H at an interstitial site in low-density amorphous InGaZnO₄, ρ = 5.24 g cm⁻³, charge: -1, H–Zn bonds: 1.73 Å and 1.78 Å, nearest O to H: 2.88 Å / r2SCAN (remark: a learned potential made the glass; this method's wavenumbers just missed their lab check) / top harmonic frequency among the H vibrations: 1342 cm⁻¹ / Bader charge of H: -0.45 e
amorphous oxide with a metal composition of In:Ga:Zn = 4:1:1, O atom (of a hydroxyl; neighbours In at 2.12 Å (which has 5 O), In at 2.21 Å (6 O), Zn at 2.36 Å (5 O); H at 0.984 Å; 0.98 Å from the defect) at interstitial H (charge +1; as a hydroxyl; nearest metals Ga at 2.5 Å, In at 2.5 Å, In at 2.5 Å, Zn at 2.7 Å and In at 3.3 Å) / HSE06 ΔSCF on r2SCAN geometries (remark: a learned potential made the glass; without the cell's charged background, about 0.2 eV higher per unit of positive charge) / O 1s BE shift vs. mean O BE of the defect-free film: 1.78 eV
fluorine incorporated in place of oxygen in an amorphous oxide of In, Ga and Zn in the atomic ratio 1:1:4, on the site of a host O formerly bound to Zn (1.99 Å), Zn (2.03 Å), Zn (2.04 Å) and Zn (2.09 Å) / r2SCAN (remark: a learned potential made the glass; not checked against measurements; one site in one model) / O vacancy filling energy relative to ½F₂ (q = 0 empty, q = +1 filled, EF at the CBM, negative if exothermic): -5.04 eV / O vacancy filling energy relative to ½F₂ (q = +2 empty, q = +1 filled, EF at the CBM, negative if exothermic): -4.88 eV
polar orthorhombic (Pca21) Hf₀.₅Zr₀.₅O₂ with Sc on 6.25% of the cation sites and compensating vacancies on 1.56% of the O sites, in-plane lattice fixed to the polar phase's (001) plane at +2% biaxial strain, most stable orientation of this phase, one Hf₁₅Zr₁₅Sc₂O₆₃ special quasirandom structure / r2SCAN+rVV10 / volume/cation: 34.22 Å³ / in-plane film stress, averaged over the two in-plane directions (tensile > 0): 6.0 GPa
interstitial W atom inside a free-standing 2H-WS₂ monolayer at −2% biaxial strain / rev-vdW-DF2 / stable charge state at midgap Fermi level: 0.00 e
ZrN [Fm3̄m], randomly distributed O_N substitutional defects, mean over directions with stationary atoms, defect-to-lattice-site ratio 5.8:100, or 12% of the nitrogen positions / r2SCAN + Kubo-Greenwood on PBEsol geometries (remark: not checked against measurements) / electrical resistivity in the T → 0 limit: 13.5 micro-ohm cm / ρ_res/c (c = defect concentration): 2.3 μΩ cm per % of sites
gas-phase electron-impact dissociative ionization SnCl₂(NH₂) + e⁻ → NH₂⁺ + SnCl₂ + 2e⁻ / CCSD(T)//ωB97X-D3(BJ) (remark: not checked against measurements) / Eth (thermochemical, 0 K): 12.36 eV
rutile TiO₂ codoped with 3 Ga_Ti and 3 Ta_Ti per 8 f.u., single SQS, zero stress, space group Imm2, ideal rutile axes with a ≤ b / PBEsol (remark: the same calculation in r2SCAN+rVV10 missed its lab check; the cell is polar, so this may be a frozen ferroelectric's response; its symmetry isn't settled; undoped rutile TiO2 comes out much too soft) / soft-mode frequency ωs in the a direction: 9 cm⁻¹ / soft-mode frequency ωs in the b direction: 9 cm⁻¹ / soft-mode frequency along the c axis: 266 cm⁻¹ / proportion of the ionic dielectric response along a arising from the soft phonon: 0.37 / soft-mode fraction of the ionic dielectric constant along b: 0.37 / soft-mode dielectric strength normalised to the sum over all polar phonons (E ∥ c): 0.19
clean MgO(100) surface, surface Mg atom (bonded to 5 O; 2.2 Å below the adsorbate-free surface's top heavy atom) beside intact adsorbed ZrCp(NMe2)3, θ = 0.71 nm⁻² / HSE06 ΔSCF on r2SCAN+rVV10 geometries (remark: its lab check passed, but had no case like this; its calibration, in a metal, may not carry over; a bond of the surface opens) / Mg 2p3/2 binding energy (referenced to the vacuum level of the adsorbate-free surface, calibrated to one measured line): 53.45 eV
bare Cu(111), reaction [C6H6N]* + Hf(NO3)4 → NO3* + [C6H6N]Hf(NO3)3 at a full inhibitor layer of aniline (bound by aniline → C6H6N* + ½ H2; 5.4 per nm²), less one molecule per cell,, 1.48 nm² cell / optB88-vdW//r2SCAN+rVV10 (remark: not checked against measurements; a higher saddle may lie on the way; a surface atom is drawn up, over an unknown barrier; an unconfirmed saddle) / apparent activation energy relative to the separated reactants: 1.78 eV / transition-state energy relative to the adsorbed state: 2.44 eV
amorphous In-Ga oxide (In:Ga = 2:1), In atom (bonded to 6 O; 3.32 Å from the defect) at an O vacancy holding one H (charge +1; as H on metal; the missing O was bonded to 1 In and 2 Ga; nearest metals Ga at 2.1 Å, Ga at 2.5 Å, In at 3.1 Å, Ga at 3.2 Å and Ga at 3.6 Å) / r2SCAN (remark: not checked against measurements; a learned potential made the glass; without the cell's charged background, about 0.2 eV higher per unit of positive charge; with the core hole its sign may differ) / In 1s binding energy shift in the initial-state approximation, relative to the In mean in the pristine film: 0.41 eV / initial-state In 1s core-level shift (CLS) from the same atom's binding energy in the pristine structure: 0.28 eV
ZrSi [Cmcm], randomly distributed Si_Zr substitutional defects, c = 6.2/100 per lattice site, or 12% relative to Zr sites only / PBEsol (remark: many defects may have changed form on relaxing; not fully relaxed) / DOS at EF: 0.38 states/(eV atom)